DFT results

formula; symmetry; system; method; remark; result
calcium carbonate; Pnma, #62; -; LDA; doubtful; harmonic average of the effective mass of holes over crystal directions 2.578 m_0
ordered PbS0.25Se0.75; Pmm2, #25; -; LDA; doubtful: the gap is so narrow that the bands may be inverted; harmonic average of the effective mass of holes over crystal directions 0.110 m_0
AsLiO6Zr2; P4/mmm, #123; -; PBE; doubtful; harmonic average of the effective mass of holes over crystal directions 1.841 m_0
Cd4HfO8Sn; P2/m, #10; P = 7.5 GPa; TPSS; doubtful; harmonic average of the effective mass of holes over crystal directions 2.019 m_0
HfZrTi2O8; C2/m; +1% biaxial strain in the (100) plane; PBE; -; harmonic average of the effective mass of holes over crystal directions 1.931 m_0
ordered FeTa0.5Nb0.5O4; Imm2, #44; -; PBE; not the ground state; "harmonic average of the effective mass of holes over crystal directions 2.510 m_0; highest spin moment of any atom 4.259 μB"
lithium scandium tetrafluoride; R-3m, #166; sheared by +1.5% between the [0001] and [1-100] axes; LAK; doubtful; harmonic average of the effective mass of holes over crystal directions 2.585 m_0
InGaZnO4; R3m; +1% uniaxial strain along [11-20]; PBEsol; doubtful; harmonic average of the effective mass of holes over crystal directions 1.002 m_0
molybdenum ditelluride; -; freestanding sheet; PBEsol; -; "harmonic average of the effective mass of holes over crystal directions 0.692 m_0; in-plane ⟨Y_2D⟩ 87.67 N/m"
ordered GaSe0.75S0.25; P3m1, #156; -; r2SCAN+rVV10; -; harmonic average of the effective mass of holes over crystal directions 0.355 m_0
ordered ZrS1.5Se0.5; P3m1, #156; -; PBE; -; harmonic average of the effective mass of holes over crystal directions 0.299 m_0
InPS2Te2; C2, #5; under biaxial strain of -3% in the (001) plane; LDA; doubtful: the gap is so narrow that the bands may be inverted; harmonic average of the effective mass of holes over crystal directions 0.651 m_0
Sc3GaAlN5; I4mm; -0.75% biaxial strain in the (001) plane; PBEsol; doubtful: the gap is so narrow that the bands may be inverted; harmonic average of the effective mass of holes over crystal directions 0.299 m_0
ordered LiTa0.5Nb0.5O3; R-3, #148; -0.75% axial strain in the [1-100] direction; PBE; doubtful; harmonic average of the effective mass of holes over crystal directions 1.828 m_0
Lu2O6ScY; R3, #146; under biaxial strain of +1% in the (11-20) plane; r2SCAN; doubtful; harmonic average of the effective mass of holes over crystal directions 1.257 m_0
potassium metaantimonate; R-3, #148; sheared by +4.5% between the [0001] and [11-20] axes; LDA; doubtful; harmonic average of the effective mass of holes over crystal directions 3.606 m_0
ZnAl2O4 spinel; Fd-3m; -; PBEsol; doubtful; harmonic average of the effective mass of holes over crystal directions 0.871 m_0
InGaO3; R3c; +4.5% uniaxial strain along [0001], other dimensions held; PBE+D3; doubtful; harmonic average of the effective mass of holes over crystal directions 1.466 m_0
wurtzite magnesium oxide; P6_3mc, #186; under biaxial strain of +3% in the (11-20) plane; r2SCAN; -; harmonic average of the effective mass of holes over crystal directions 1.112 m_0
AlIn2N6Sc3; C2/m, #12; (001) in-plane biaxial strain of -2.4%, no out-of-plane cell relaxation; PBEsol; -; "harmonic average of the effective mass of holes over crystal directions 0.702 m_0; half-trace of the in-plane stress tensor (compression negative) -13.28 GPa"
HgTe6Zn5; Cm, #8; (100) in-plane biaxial strain of -3%, no out-of-plane cell relaxation; PBEsol; -; "harmonic average of the effective mass of holes over crystal directions 0.174 m_0; strain energy 21.14 meV per atom; half-trace of the in-plane stress tensor (compression negative) -4.051 GPa"
tetragonal barium peroxide; I4/mmm, #139; -; LDA; -; harmonic average of the effective mass of holes over crystal directions 2.787 m_0
ordered Hf0.25Zr0.75O2; Pmm2, #25; sheared by +2.25% between the [100] and [010] axes; PBE; doubtful; harmonic average of the effective mass of holes over crystal directions 1.553 m_0
ordered W0.5Mo0.5SeTe; P3m1, #156; -; LDA; -; harmonic average of the effective mass of holes over crystal directions 1.039 m_0
Ge2N4Si; P2_1/m, #11; under biaxial strain of +1% in the (010) plane; PBEsol; doubtful; harmonic average of the effective mass of holes over crystal directions 9.335 m_0
AuCuIn2O4; C2/m, #12; -2.4% axial strain in the [100] direction; vdW-DF; doubtful; harmonic average of the effective mass of holes over crystal directions 1.244 m_0
CdI2-type hafnium disulfide; -; +2% axial strain in the [1-100] direction; PBE+D3(BJ); -; "harmonic average of the effective mass of holes over crystal directions 0.673 m_0; strain energy 3.545 meV per atom; uniaxial stress (+ tensile, − compressive) 2.705 GPa"
ordered Mg0.5Zn0.5SiO3; R3, #146; -1.2% axial strain in the [11-20] direction; PBEsol; -; "harmonic average of the effective mass of holes over crystal directions 2.244 m_0; strain energy 1.420 meV per atom; uniaxial stress (+ tensile, − compressive) -4.263 GPa"
BiKO6Sn2; Pmm2, #25; -; PBE; doubtful; harmonic average of the effective mass of holes over crystal directions 1.387 m_0
zinc silicon nitride; P2_1/c, #14; under biaxial strain of -0.5% in the (001) plane; PBE; doubtful; harmonic average of the effective mass of holes over crystal directions 1.161 m_0
Al2HfO6Sr; R32, #155; -; r2SCAN; doubtful; harmonic average of the effective mass of holes over crystal directions 1.753 m_0
GeO6Si2; C2, #5; -1.2% axial strain in the [001] direction; PBE; doubtful; harmonic average of the effective mass of holes over crystal directions 3.107 m_0